First-principles data

According to r2SCAN, tetragonal SnNi6Ti (space group P4/mmm) has a colour CIELAB (L*) of 83, a colour CIELAB (a*) of 1, a colour CIELAB (b*) of 3 and a colour CIELAB (C*) of 3.

At the r²SCAN+U+rVV10 level, tetragonal MnZnTl2Br6 (space group I4) shows a theoretical least direct gap of 2.73 eV and a theoretical band gap with spin-orbit coupling of 2.67 eV.

According to r²SCAN+U+rVV10, monoclinic Cu2AgRb3Cl8 (space group C2/m) has a mean Bader charge (Rb) of 0.88 e, a mean Bader charge (Ag) of 0.72 e, a mean Bader charge (Cu) of 0.90 e and a mean Bader charge (Cl) of -0.65 e.

According to r2SCAN, Cs2K3PuO6 (space group C2/m) has a formation energy of -2.1 eV per atom.

According to r²SCAN+rVV10, monoclinic CH5S (space group Cc) has a mean Bader charge (C) of -0.08 e, a mean Bader charge (H) of 0.01 e and a mean Bader charge (S) of 0.01 e.

At the r²SCAN+U level, Li2AgPuCl6 (space group R3) shows a nearest neighbours (Li–Cl) of 2.48 Å, a nearest neighbours (Ag–Cl) of 2.66 Å and a nearest neighbours (Pu–Cl) of 2.72 Å.

At the r2SCAN level, Heusler AlMnPd2 shows a formation energy of -0.7 eV per atom.

According to r2SCAN, monoclinic RuMn4V (space group C2) has a magnetic moment of 0.0 μB per atom.

According to r2SCAN, tetragonal Sn2RhBaGe (space group I4mm) has a mean interband ε2 from 800 to 2500 nm of 38.

According to r2SCAN, hexagonal Zr4InC2Bi (space group P-6m2) has a resistivity times mean free path along worst axis of 92.6 ×10⁻¹⁶ Ω m².

At the HSE06 level, rhombohedral RuYF6 (space group R-3) shows a sizes of the largest moments within atomic spheres (Ru) of 0.67 μB.

According to r2SCAN, tetragonal Rh3MnLa2As4 (space group P-4m2) has a states at the Fermi level of 0.43 per eV per atom.

At the r2SCAN level, tetragonal PdLi2H2 (space group I4/mmm) (remark: metallic, and in good metals electrons carry most of the heat) shows an electronic thermal conductivity by Wiedemann Franz at 300 K of 68 W/(m K), a bulk over shear modulus of 1.45, a longitudinal sound speed of 4.70 km/s, a transverse sound speed of 2.81 km/s, a mean sound speed of 3.11 km/s, a Debye temperature of 433 K and a minimum lattice thermal conductivity of 1.3 W/(m K).

At the r2SCAN level, tetragonal La4Ca3 (space group I4/mmm) shows an elastic constant (C11) of 41.9 GPa, an elastic constant (C12) of 3.4 GPa, an elastic constant (C13) of 16.2 GPa, an elastic constant (C33) of 27.4 GPa, an elastic constant (C44) of 18.6 GPa and an elastic constant (C66) of 6.4 GPa.

At the r2SCAN level, orthorhombic Ni12NdB6 (space group Cmc21) shows a states at the Fermi level of 0.45 per eV per atom.

According to r²SCAN+U, cubic VBaO3 has a states at the Fermi level of 0.30 per eV per atom.